Calculated properties

| crystal | symmetry | case | experiment | theory | bulk modulus [GPa] |
|---|---|---|---|---|---|
| Ti₂NbAl | P4/mmm | constrained to the Ti₂MoAl lattice | - | MACE-MPA-0 (machine-learned potential) | 150 |
| TiFeNiZn | F4̄3m | constrained to the TiFeNiAl lattice | - | PBEsol | 180 |
| Be₂Hg₂ZnTe₅ | I4̄m2 | - | - | MACE-MPA-0 (machine-learned potential) | 47 |
| Sc₂PdZn | Fm3̄m | - | - | r2SCAN | 101 |
| AlB₃N₄ | Cm | - | - | rev-vdW-DF2 | 196 |
| Li₂InGaSe₂Te₂ | C2 | - | - | PBEsol | 32 |
| YAlTa₂O₈ | P2 | - | - | SevenNet-0 (machine-learned potential) | 171 |
| BaLaPd2As2 | P-3m1 | - | - | PET-OMat-S (machine-learned potential) | 70 |
| rock salt yttrium monoantimonide | - | - | bulk modulus 66 GPa (NaCl type) | PET-MAD-S 1.6 (machine-learned potential) | 59 |
| Ba₃HfZr₂Sb₆ | C2/m | - | - | r2SCAN | 53 |
| Cd₆Zn | R3̄ | - | - | HSE06 | 43 |
| Ga₄SbAs₃ | P6₃mc | constrained to the Ga₄SbP₃ lattice | - | PET-OMat-S (machine-learned potential) | 82 |
| La₄Li₄SiGe₃ | C2 | - | - | PET-MAD-S 1.6 (machine-learned potential) | 50 |
| LiFe₂B₂ | I4/mmm | - | - | PBEsol | 185 |
| hcp krypton | - | at a pressure of 1.5 GPa | Kr (fcc, Fm-3m) at ambient pressure: bulk modulus 3.5 GPa | r2SCAN+D3(BJ) | 12 |
| PtCoGeSi | P4mm | - | - | PBEsol | 187 |
| Nb₆FeRu | Pm3̄ | - | - | PBEsol | 218 |
| CsCl-type NiHf | - | - | - | MACE-MPA-0 (machine-learned potential) | 139 |
| Cd₃HgS₃Se | P4/mmm | - | - | PBEsol | 81 |
| ScPdLiAl | I4̄m2 | - | - | MACE-MPA-0 (machine-learned potential) | 82 |
| Tl2MnSiTe4 | I-42m | - | - | PBEsol | 28 |
| Pd3Si | Pm-3m | - | - | rev-vdW-DF2 | 190 |
| PdCo₃ | P6̄m2 | - | - | MACE-MPA-0 (machine-learned potential) | 190 |
| AgCuAlInS₄ | I4̄ | - | - | PBEsol | 77 |